4H-SiC (#186), complex formed by carbon on the silicon site and a silicon vacancy (C_Si–V_Si), 4H polytype, charge -2, spin 1, on the hexagonal site of Si and the quasi-cubic site of Si, about C1 symmetry, nucleus: C with 3 Si at 1.82 to 1.83 Å, 3.42 Å from the atom with the most spin; HSE06; isotropic ¹³C hyperfine coupling a 54.7 MHz; axial ¹³C hyperfine coupling b (A∥ = a + 2b) 24.8 MHz; net spin on the atom (in its Voronoi cell) 0.566 electrons; net s spin on the atom (in its PAW sphere) 0.025 electrons; net p spin on the atom (in its PAW sphere) 0.283 electrons